We ran EAM (force field) on Ta4Au (Fmmm) (+0.8% biaxial strain in the (001) plane) (remark: doubtful: it relaxed to a cell whose proportions differ from the given one's by over 8%) and found that its volume per atom is 18.3 A^3/atom. When In8Al2P8BiSb (Pm) (+2% biaxial strain in the (010) plane) is calculated with vdW-DF2, the volume per atom is 30.4 A^3/atom.